DFT results

Task: estimate the PET-OMat-S+D3(BJ) (machine-learned potential) result for trigonal In₂GaN₃ in P3̄m1, #164 (-0.75% uniaxial strain along [0001]).
Answer: E(ε) − E(0) 0.748 meV/atom and applied uniaxial stress (σ > 0 for tension) -2.706 GPa

Task: estimate the r2SCAN+D4 result for monoclinic ordered Al₁.₅In₀.₅S₃ in Cm, #8 (+3% biaxial strain in the (001) plane).
Answer: E(ε) − E(0) 10.78 meV/atom and mean in-plane normal stress in the tension-positive convention 2.192 GPa

Q: What does HSE06 hybrid DFT give for Cs2SI4 in I4/mmm (remark: without LO-TO splitting)?
A: The highest-frequency Γ mode without LO–TO splitting is 178 cm⁻¹.

Task: estimate the DFT-LDA result for Cu2CrS4 in I-42m (at 4 GPa).
Answer: atomic volume 16 Å³/atom

Q: What does rev-vdW-DF2 give for hexagonal CaZrB₄ in P6/mmm, #191?
A: The DOS within ~0.2 eV of EF is 0.274 states/eV per atom.

Task: estimate the HSE06 hybrid DFT result for monoclinic CaInAlCl₄F₂ in C2, #5.
Answer: energy of mixing ΔE_mix (reference states: CaInAlF₆ and CaInAlCl₆, both in space group P312) -14.08 meV/atom

Task: estimate the DFT (PBEsol) result for orthorhombic Hf₄LiCu in Cmmm, #65.
Answer: K0 102 GPa

Q: What does r2SCANh give for rhombohedral CaSb₂SnO₆ in R3, #146 (+2.25% shear strain between [1-100] and [0001])?
A: The calculated energy band gap is 4.2 eV.